PET-OMat-S (machine-learned potential) run on GaNiFeMn (F-43m) finished: bulk modulus = 176 GPa
HSE run on CrNaF6 (R-3) finished: largest spin moment on one atom = 1.021 μB
GGA-PBEsol run on InPdPtY, (110) slab, about 12 Å thick, with Cd for the outermost In finished: mean distance to the nearest neighbour = 2.816 Å, height between the outermost atoms = 9.601 Å, distance from a replaced site to the nearest atom of the rest of the film = 2.848 Å
HSE run on VNb4C2N3 (Amm2), neutral Nb vacancy (Vac_Nb) (site 2 of 4), 50-atom cell finished: density of states within about 0.4 eV of the Fermi level = 0.393 states/eV per atom
HSE run on Bi2Ca3Sb (P-31m), neutral antisite Ca on the Sb sublattice (Ca_Sb), 36-atom cell, from the pure elements (remark: doubtful: it includes the strain energy of another functional's geometry) finished: formation energy = 0.5 eV
HSE run on GaIn4NAs4 (I-4) finished: computed widest gap near the Fermi level = 0.353 eV, computed gap between filled and empty levels = 0.353 eV
GGA-PBEsol run on In3NiPt2La3 (P31m), neutral Pt vacancy (V_Pt), 27-atom cell finished: density of states within about 0.4 eV of the Fermi level = 0.708 states/eV per atom
LDA run on AgTi2 (I4/mmm), Al-for-Ti substitution (Al_Ti), 1 in 18 finished: density of states within about 0.4 eV of the Fermi level = 0.775 states/eV per atom
SCAN+rVV10 run on Ga2In2P3As (Cm) finished: computed smallest direct gap = 0.692 eV
HSE run on NbTaSr2N2O4 (I4) finished: formation energy = -2.5 eV/atom
GGA-PBEsol run on Ga6Ni4La (P-6m2) finished: bulk modulus = 128 GPa
MS2 run on RuNiAl12 (Amm2) finished: density of states within about 0.4 eV of the Fermi level = 0.395 states/eV per atom
HSE06+D3 run on Hf2ZrS3Se3 (P31m) finished: computed band gap = 1.4 eV
WC run on Nb5Ta3C6Si2 (P3m1) (remark: doubtful) finished: density of states within about 0.4 eV of the Fermi level = 0.393 states/eV per atom
r²SCAN+SOC run on Zr2HfSe3Te3, As-for-Te substitution (As_Te) (site 3 of 3) in a sheet, 1 in 9 finished: density of states within about 0.4 eV of the Fermi level = 0.145 states/eV per atom
GGA-PBEsol run on AlCa2O4 (I4/mmm), neutral Al vacancy (V_Al), 35-atom cell finished: density of states within about 0.4 eV of the Fermi level = 0.855 states/eV per atom